{"compound": "Na2Si3P3", "space_group": "C2/m, #12", "method": "r2SCAN meta-GGA", "first-neighbor distance r(Si–P) [angstrom]": 2.24, "first-neighbor distance r(Na–P) [angstrom]": 2.98}
{"compound": "SrMnGe", "space_group": "P4/nmm, #129", "method": "r2SCAN meta-GGA", "first-neighbor distance r(Mn–Ge) [angstrom]": 2.67, "first-neighbor distance r(Sr–Ge) [angstrom]": 3.25}